[RPBE on r2SCAN geometries] mixed Cl/F-terminated Si(100)-(2×1) made by exchanging 6.8 Cl per nm² for F on dimers fully capped with one Cl per dimer atom, one impact of a neutral 25 eV Ar atom, θi = 0°, b = 1.31 Å from Si at −2.5 Å and 0.63 Å from Si at −3.8 Å relative to the top, T_slab = 0 K (remark: not checked against measurements; not converged with the k-mesh; one trajectory, not a mean): lasting ΔE: relaxed slab with Ar and whatever it lost, at rest, minus pristine slab and free Ar = 7.71 eV